DFT results

- LiTlS (P4/nmm), temperature: 900, bands: hse06, carriers: electrons, doping: 19: perturbation theory (r2SCAN) electronic permittivity, as AMSET was given it 7.0
- GeHg₂Te₄ (I4̄), temperature: 600, bands: hse06, carriers: holes, doping: 19: perturbation theory (r2SCAN) electronic permittivity, as AMSET was given it 13.2
- Al₂HgSb₄Si (I4̄2m), temperature: 600, bands: hse06, carriers: electrons, doping: 19: perturbation theory (r2SCAN) electronic permittivity, as AMSET was given it 14.1
- SrCd2Sb2 (P-3m1), temperature: 600, bands: hse06, carriers: holes, doping: 19: perturbation theory (r2SCAN) electronic permittivity, as AMSET was given it 13.0
- ordered Hg₀.₇₅Zn₀.₂₅S (I4̄2m), temperature: 600, bands: hse06, carriers: electrons, doping: 19: perturbation theory (r2SCAN) electronic permittivity, as AMSET was given it 8.9
- GeInSe (R3̄m): perturbation theory (r2SCAN) electronic permittivity, as AMSET was given it 9.5
- GaGe₂SbTe₆ (P312): perturbation theory (r2SCAN) electronic permittivity, as AMSET was given it 16.1
- GaP (Pnnm), temperature: 300, bands: hse06, carriers: holes, doping: 19: perturbation theory (r2SCAN) electronic permittivity, as AMSET was given it 9.1